## diffusion of the interstitial N along the Σ11 (113)[1-10] symmetric tilt grain boundary in fluorite NiSi2
DFT (r2SCAN) results
remark: not checked against measurements; some host atoms leave their sites in the lowest form
E_seg relative to the same defect in bulk NiSi2 (negative = bound): -1.83 eV